Compound & Space group & Theory & net magnetic moment μ [μB per atom] \\
\hline
MnRu$_5$Al$_6$ & Immm, No. 71 & DFT-r2SCAN & 0.0 \\
antiperovskite Fe$_3$PdN & - & DFT-r2SCAN & 1.8 \\
La$_4$Cu$_3$MoO$_{12}$ & P2$_1$/m, No. 11 & r2SCAN+U & 0.0 \\
MgZnNiF6 & P-31c & r2SCAN+U & 0.0 \\